| Formula | Symmetry | System | Method | Remark | Result |
|---|---|---|---|---|---|
| monoclinic gallium(III) sulfide | - | mercury at the gallium position (site 1 of 2), 1 in 16 | r2SCAN+rVV10 | doubtful: it includes the strain energy of another functional's geometry | substitution energy 2.60 eV |
| ZnNi6Ta | P-6m2, no. 187 | aluminum at the zinc position, 1 in 6 | HSE06 | - | density of states within about 0.4 eV of the Fermi level 0.325 states/eV per atom |
| MgMnSi | P4/nmm | (100) surface, 3.8 Å film | r²SCAN | - | calculated band gap 0.00 eV |
| Pb3O4 (red lead) | Pbam, no. 55 | selenium at the lead position (site 1 of 2), 1 in 12 | r²SCAN | doubtful | lattice constant a 6.998 Å; mean distance from the doped site to its 6 nearest neighbours 2.275 Å |
| AgAu2 | Pnma, no. 62 | neutral silver-on-gold antisite (site 2 of 2), 24-atom cell | HSE06 | - | density of states within about 0.4 eV of the Fermi level 0.217 states/eV per atom |
| Sn2WTi7C4P2 | Cm, no. 8 | close pair | r²SCAN | - | shortest distance between the two W atoms 2.876 Å |
| Sn2Mg2GeO8 | C2, no. 5 | - | HSE06 | - | mean distance from Ge to its 6 nearest neighbours 1.917 Å; mean distance from Sn to its 6 nearest neighbours 2.064 Å |
| In3Ir2 | P-3m1, no. 164 | (0001) facet, 16.5 Å film | WC | doubtful: it includes the strain energy of another functional's geometry | surface energy 1.11 J/m2 |
| BiPtHf6 | Pm-3, no. 200 | neutral platinum vacancy, 32-atom cell | rev-vdW-DF2 | - | density of states within about 0.4 eV of the Fermi level 0.926 states/eV per atom |
| VMo3S6Se2 | Cm, no. 8 | neutral vanadium-on-molybdenum antisite (next to 6 S), 24-atom cell | r2SCAN+rVV10 | - | density of states within about 0.4 eV of the Fermi level 0.271 states/eV per atom; spin polarisation near the Fermi level -26.35 %; net spin moment of the cell 2.178 μB; largest spin moment on one atom 0.725 μB |
| GeSi11 | C222, no. 21 | bismuth at the germanium position, 1 in 4 | PBEsol | - | substitution energy 1.41 eV |
| Ni3Fe2 | C2/m, no. 12 | - | WC | doubtful: it includes the strain energy of another functional's geometry | formation energy -0.05 eV/atom |